First-principles data

hexagonal ZnNi₂Mg₃La₃ (space group No. 189) | r2SCAN | calculated band gap: 0.00 eV
Cs2LiScBr6 (space group P63mc) | HSE06 | calculated band gap: 4.43 eV
tetragonal ScPrGe (space group No. 139) | r2SCAN (remark: 4f levels left out) | calculated band gap: 0.00 eV
tetragonal La₃Si₆N₁₁ (space group No. 100) | HSE06 | calculated band gap: 4.28 eV
quartz (SiO₂) (space group No. 154) | evGW0 | calculated band gap: 10.15 eV [experiment: band gap 9.0 eV (quartz, approximate)]
rhombohedral PuSrN₂ (space group No. 166) | r2SCAN | calculated band gap: 0.33 eV
LuPt3B (space group P4mm) | r2SCAN | calculated band gap: 0.00 eV
BeInF3 (space group Pbca) | r2SCAN+rVV10 | calculated band gap: 0.44 eV
orthorhombic CdCa₂F₆ (space group No. 71) | HSE06 | calculated band gap: 7.22 eV
KBiO2 (space group C2/c) | r2SCAN+rVV10 | calculated band gap: 2.02 eV
Ca6GaSbO2 (space group Fm-3m) | r2SCAN | calculated band gap: 0.00 eV
RbSnBr3 (space group P4/mbm) | HSE06 | calculated band gap: 1.09 eV
orthorhombic BaHF (space group No. 62) | DD-RSH-CAM with spin-orbit coupling | calculated band gap: 6.43 eV
delafossite InAgO₂ (space group No. 166) | DD-r2SCANH with spin-orbit coupling | calculated band gap: 2.23 eV [experiment: band gap 2.0 eV]
perovskite CaCsCl₃ | TASK | calculated band gap: 7.45 eV
tetragonal GaSbO₄ (space group No. 113) | HSE06 | calculated band gap: 2.64 eV